First-principles data

We ran r²SCAN+rVV10//rev-vdW-DF2 on the reaction AlH3(N(CH3)3)* → AlH3* + N(CH3)3* on Al/Ni-terminated NiAl(110) precovered with 22.4 Ni per nm² (0.94 nm² cell) (remark: the same calculation in rev-vdW-DF2 missed its lab check on clean surfaces' barriers; a bond is so stretched that an adsorbate may be little more than its pieces; may include the slab's own magnetism; an adsorbed state may be short-lived; it may split as it lands; the barrier may be far too high, as the path may not begin at the reactant's lowest pose; only an estimate, as no saddle converged) and found that its activation barrier from the adsorbed reactant is 1.15 eV.